Calculated properties

When Be2Br3Cl in Cm is calculated with HSE06, the calculated band gap is 6.67 eV.
When a two-dimensional crystal of Sn₃GeC₄ is calculated with HSE06, the calculated band gap is 2.22 eV.